compound, case, theory, remark, result
amorphous SiO2 with 4.1 OH per nm², "C atom (in C6H16NSi; bonded to 3 H and C; one of 2 alike) of the adsorbed product of the step O-H* + SiMe3(NEt2) → O-SiMe2(NEt2)* + CH4, coverage 0.69 per nm²", HSE06 ΔSCF on r2SCAN+rVV10 geometries, "not checked against measurements; one small patch, and a learned potential made the glass; the surface is metastable, as it has a lower form; the product may have lower forms", core-level C 1s binding-energy shift (relative to C bonded to 3 H and C in gaseous SiMe3(NEt2)) -0.18 eV
"hydroxyl-covered m-HfO2(-111) with terminal OH at 2.3/nm², bridging OH at 2.3/nm² and H2O at 2.3/nm²", "C atom (in C9H17N2Zr; bonded to 3 H and N; one of 4 alike) of the adsorbed product of the step O-H* + ZrCp(NMe2)3 → O-Zr(C5H5)(NMe2)2* + HNMe2, at a coverage of 0.76/nm²", PBEsol ΔSCF on r2SCAN+rVV10 geometries, not checked against measurements; the product may have lower forms, core-level C 1s binding-energy shift (relative to C bonded to 3 H and N in gaseous ZrCp(NMe2)3) -0.80 eV